GeSn3O8 [P2/m] by PBE+D3 => heat of formation -1.50 eV atom⁻¹
tetragonal GeSc₂S₄ [I-4m2] by LDA (remark: doubtful: it includes the strain energy of another functional's geometry) => heat of formation -1.50 eV atom⁻¹
Mg2CdZn3O6 [R3] by r²SCAN+rVV10 => heat of formation -1.99 eV atom⁻¹
rhombohedral BiSbSe₂Te [R3m] by r²SCAN+D3(BJ) => heat of formation -0.26 eV atom⁻¹
cubic ZnCdNi₄O₈ [F-43m] by r²SCAN (remark: doubtful: it includes the strain energy of another functional's geometry) => heat of formation -1.17 eV atom⁻¹
monoclinic Sc₃In₂N₅ [C2/m] by PBEsol => heat of formation -1.17 eV atom⁻¹
orthorhombic InGaAlP₃ [Imm2] by r²SCAN (remark: doubtful: it includes the strain energy of another functional's geometry) => heat of formation -0.52 eV atom⁻¹
rhombohedral Ir₃RuSe₈ [R-3] by MACE-MPA-0 (machine-learned potential) => heat of formation -0.36 eV atom⁻¹